Computed values

r2SCAN+rVV10//rev-vdW-DF2 gives the reaction RhCp(CO)2* → Rh(CO)2* + (Cp)* on Rh(211) (remark: the same calculation in rev-vdW-DF2 missed its lab check; a bond is so stretched that an adsorbate may be little more than its pieces; it probably has a faster way to split; no saddle was found on the path; the slab's lower magnetic state isn't used) an E_a along the proposed path (from the adsorbed reactant) of 0.36 eV.